When the gas-phase dissociative ionization e⁻ + SMe → CH3 + S⁺ + 2 e⁻ (parent molecule: methanethiyl radical) is calculated with PBE0-D3(BJ)//ωB97X-D3(BJ) (remark: not checked against measurements), the minimum energy thermochemically required for the reaction at 0 K is 13.57 eV.
When the reaction O-H* + Hf(NMe2)4 → O-Hf(NMe2)3* + HNMe2 (Hf(NMe2)4 = tetrakis(dimethylamido)hafnium) at a full inhibitor layer of acetic acid (bound by AcOH + OH* → C2H3O2* + H2O; 3.4 per nm²), less one molecule per cell, on amorphous SiO<sub>2</sub> film surface with an areal OH density of 4.1/nm² (1.45 nm² supercell) is calculated with ωB97M-V//r²SCAN+rVV10 (remark: not checked against measurements; one patch of a glass that a learned potential made; the slab has a lower form), the reaction energy before product desorption, relative to the separated reactants is -2.57 eV and the reaction energy including product desorption, relative to the separated reactants is -1.48 eV.
When a substitutional Sc impurity in diamond cubic Si (spin-polarized, total moment 1 μB at charge state 0 and 0 μB at charge state -1) is calculated with DD-r²SCAN + one-dimensional multiphonon theory with HSE06 coupling (remark: from an extrapolated curve; near or past the s-wave limit, so it only shows fast capture; such values missed their lab check badly, and real capture can be far faster), the direct multiphonon-emission cross section for valence-band hole capture at 300 K, q = -1 is 8.4e-14 cm².
When Al(CH<sub>3</sub>) adsorbed on Ru(10-11) (surface cell area 0.93 nm²) is calculated with RPBE//rev-vdW-DF2 (remark: not checked against measurements), the E<sub>f</sub> per adsorbate at 1.1 nm⁻² (average, referenced to Al(s), CH<sub>4</sub>(g) and H<sub>2</sub>(g)) is -1.08 eV, the E<sub>f</sub> per adsorbate at 2.2 nm⁻² (average, referenced to Al(s), CH<sub>4</sub>(g) and H<sub>2</sub>(g)) is -1.09 eV, the E<sub>f</sub> per adsorbate at 5.4 nm⁻² (average, referenced to Al(s), CH<sub>4</sub>(g) and H<sub>2</sub>(g)) is -1.02 eV, the E<sub>f</sub> per adsorbate at 6.5 nm⁻² (average, referenced to Al(s), CH<sub>4</sub>(g) and H<sub>2</sub>(g)) is -0.94 eV, the E<sub>f</sub> per adsorbate at 7.6 nm⁻² (average, referenced to Al(s), CH<sub>4</sub>(g) and H<sub>2</sub>(g)) is -0.82 eV and the E<sub>f</sub> per adsorbate at 8.6 nm⁻² (average, referenced to Al(s), CH<sub>4</sub>(g) and H<sub>2</sub>(g)) is -0.71 eV.